a-InGaZnO₄, O atom (bonded to 2 Ga and 1 Zn; 3.91 Å from the defect) at an O vacancy holding two H (charge +2; as one H on metal and a hydroxyl; the missing O was bonded to 2 In and 1 Ga; nearest metals Ga at 1.8 Å, In at 2.1 Å, In at 3.0 Å, Ga at 3.7 Å and Ga at 3.7 Å) | r²SCAN (remark: not checked against measurements; a learned potential made the glass; without the cell's charged background, about 0.2 eV higher per unit of positive charge; with the core hole its sign may differ) | initial-state O 1s binding-energy shift (relative to its element's mean in the defect-free film): -0.14 eV | initial-state O 1s binding-energy shift (relative to the same atom without the defect): 0.10 eV